- cesium sodium titanium oxide CsNaTiO3 (Cmcm), hydrogen replacing oxygen (H_O) (6-fold site), 1 in 18: RS-DDH calculated HOMO-LUMO energy gap ΔEHL 3.535 eV, net μ_spin per cell 1 μB, maximum spin magnetic moment on a single atom 0.682 μB
- SnSiGe2 (P-4m2), antimony replacing tin (Sb_Sn) (site 1 of 2), 12.5% Sb: DFT-LDA calculated HOMO-LUMO energy gap ΔEHL 0.000 eV
- In4Ga2As3Sb3 (P1): HSE calculated HOMO-LUMO energy gap ΔEHL 0.159 eV
- scandium palladium silver oxide Sc3PdAg3O8 (C2/m), neutral scandium antisite on the silver site (Sc_Ag) (site 2 of 2), 30-atom cell: HSE calculated HOMO-LUMO energy gap ΔEHL 0.299 eV
- In7PAs4Sb2 (R3m), neutral arsenic antisite on the indium site (As_In) (site 3 of 7), 42-atom cell: optB86b-vdW calculated HOMO-LUMO energy gap ΔEHL 0.000 eV
- magnesium tantalum nitride Mg2TaN3 (C2/m), molybdenum replacing tantalum (Mo_Ta), 1 in 6: DD-RSH-CAM calculated HOMO-LUMO energy gap ΔEHL 1.366 eV, net μ_spin per cell 1 μB
- InSb5Te9 (P3m1), neutral tellurium vacancy defect (Vac_Te) (site 3 of 9), 45-atom cell: DFT-LDA calculated HOMO-LUMO energy gap ΔEHL 0.099 eV
- HfZrSSe3 (P3m1), iodine replacing sulfur (I_S) (next to 3 Zr), 1 in 6: HSE06+D3(BJ) calculated HOMO-LUMO energy gap ΔEHL 0.000 eV
- NbTeBr3 (P2/c), neutral Nb vacancy, 40-atom cell: DFT-LDA calculated HOMO-LUMO energy gap ΔEHL 0.000 eV
- Li2MnTeO6 (R3), phosphorus replacing oxygen (P_O) (site 2 of 2), 8.33% P: HSE calculated HOMO-LUMO energy gap ΔEHL 0.489 eV, net μ_spin per cell 7 μB, maximum spin magnetic moment on a single atom 3.146 μB
- zirconium titanium tin sulfide Zr2TiSnS8 (P2/m), tellurium replacing sulfur (Te_S) (site 2 of 4), 1 in 16: r2SCAN-L calculated HOMO-LUMO energy gap ΔEHL 0.000 eV
- Al6C3N2 (R-3m): HSE calculated HOMO-LUMO energy gap ΔEHL 0.440 eV
- gallium aluminum phosphide GaAl2P3 (P3m1), germanium replacing gallium (Ge_Ga) (site 2 of 2), 1 in 8: HSE calculated HOMO-LUMO energy gap ΔEHL 0.000 eV
- MgIn2GeN4 (I-42m), Sb substituting for Mg, 1 in 4: GGA-PBEsol calculated HOMO-LUMO energy gap ΔEHL 0.000 eV
- yttrium scandium indium nitride Y2Sc3In3N8 (P-4m2): rev-vdW-DF2 calculated HOMO-LUMO energy gap ΔEHL 0.187 eV
- magnesium tin oxide Mg6SnO8 (Fm-3m), silver replacing magnesium (Ag_Mg), 1 in 24: DD-RSH-CAM calculated HOMO-LUMO energy gap ΔEHL 4.441 eV, net μ_spin per cell 1 μB, maximum spin magnetic moment on a single atom 0.556 μB
- potassium indium hydride KInH (R-3m), neutral interstitial krypton atom (Kr_i), 24-atom cell: r2SCANh calculated HOMO-LUMO energy gap ΔEHL 0.200 eV
- RuAl2 intermetallic (I4/mmm), zirconium replacing ruthenium (Zr_Ru), 1 in 9: AM05 (remark: doubtful: the moment doesn't fit the electron count, so bands are partly filled on this k-mesh) calculated HOMO-LUMO energy gap ΔEHL 0.000 eV
- YCd2BiO6 (R3): r²SCAN calculated HOMO-LUMO energy gap ΔEHL 1.622 eV
- niobium gallium carbide Nb3Ga2C (P4132): r2SCAN+D3(BJ) calculated HOMO-LUMO energy gap ΔEHL 0.000 eV
- Si2GeSn (P-4m2), P substituting for Sn, 1 in 8: GGA-PBEsol calculated HOMO-LUMO energy gap ΔEHL 0.000 eV
- Hg2Zn2SeTe3 (P-4m2), arsenic replacing tellurium (As_Te) (next to 2 Hg and 2 Zn), 1 in 12: vdW-DF3-opt1 calculated HOMO-LUMO energy gap ΔEHL 0.000 eV
- HgZn2S2Te (P3m1): DFT-LDA calculated HOMO-LUMO energy gap ΔEHL 0.000 eV
- calcium antimonide CaSb (P-62m), silicon replacing antimony (Si_Sb) (site 2 of 2), 1 in 18: HSE (remark: doubtful: the cell isn't fully relaxed) calculated HOMO-LUMO energy gap ΔEHL 0.000 eV
- lead cadmium tin selenide PbCdSn2Se4 (Pm), gallium replacing tin (Ga_Sn) (site 2 of 2), 1 in 8: HSE calculated HOMO-LUMO energy gap ΔEHL 0.000 eV
- Pb8SSe7 (Pmmm): GGA-PBEsol calculated HOMO-LUMO energy gap ΔEHL 0.137 eV
- cesium lead fluoride Cs2PbF6 (P-3m1), neutral cesium vacancy defect (Vac_Cs), 27-atom cell: GGA-PBEsol calculated HOMO-LUMO energy gap ΔEHL 0.000 eV
- Sr3NiPbO6 (R-3c), S substituting for O, 1 in 24: GGA-PBEsol calculated HOMO-LUMO energy gap ΔEHL 0.000 eV
- lead bismuth tin oxide PbBi2SnO6 (R-3), neutral tin antisite on the bismuth site (Sn_Bi), 40-atom cell: OFR2 calculated HOMO-LUMO energy gap ΔEHL 0.000 eV
- magnesium nitride (Ia-3), germanium replacing nitrogen (Ge_N) (site 2 of 2), 1 in 16: HSE calculated HOMO-LUMO energy gap ΔEHL 0.899 eV, net μ_spin per cell 1 μB, maximum spin magnetic moment on a single atom 0.262 μB
- Ca2AsI (P3m1), tin replacing arsenic (Sn_As), 11.1% Sn: PBE0 calculated HOMO-LUMO energy gap ΔEHL 1.591 eV, net μ_spin per cell 1 μB, maximum spin magnetic moment on a single atom 0.405 μB
- In7N2PAs4 (Imm2), neutral phosphorus antisite on the indium site (P_In) (site 5 of 7), 28-atom cell: MS1 calculated HOMO-LUMO energy gap ΔEHL 0.000 eV